First-principles data

| crystal | system | functional | remark | result |
|---|---|---|---|---|
| the reaction (CH3)3CNH2* → CH3C(CH2)(CH3)NH2* + H* on Ru(0001) precovered with 2.9 CH2CHCH2 per nm² | 1.02 nm² cell | optB88-vdW//rev-vdW-DF2 | the same calculation in rev-vdW-DF2 missed its lab check on clean surfaces' barriers; any barrier to entering the layer is left out | TS energy vs. gas-phase reactant -0.20 eV |
| bond scission in Ir(CH₂CHCH₂)(CO)₃* to give Ir(CO)₃* and CH₂CHCH₂* on Ir(111) with a pre-existing CO adlayer of density 5.6 nm⁻² | lateral cell area: 1.61 nm² | rev-vdW-DF2 | this method missed its lab check on clean surfaces' barriers; the barrier may be far too high, as the path may not begin at the reactant's lowest pose | TS energy vs. gas-phase reactant -2.08 eV; transition-state energy relative to that on the clean surface, both referenced to the gas phase 1.27 eV |
| reaction Mo(CH2CHCH2)Cp(CO)2* → Mo(CH2CHCH2)Cp(CO)* + CO* on Mo(321) precovered with 1.8 (Cp) per nm² | lateral cell area: 1.67 nm² | optB88-vdW//rev-vdW-DF2 | the same calculation in rev-vdW-DF2 missed its lab check on clean surfaces' barriers | TS energy vs. gas-phase reactant -4.33 eV |
| the reaction N2H4* → 2 NH2* on Rh(211) precovered with 1.7 acac per nm² | 1.78 nm² cell, acac: acetylacetonate | r2SCAN+rVV10//rev-vdW-DF2 | the same calculation in rev-vdW-DF2 missed its lab check on clean surfaces' barriers; any barrier to entering the layer is left out; the slab's lower magnetic state isn't used | TS energy vs. gas-phase reactant -1.47 eV |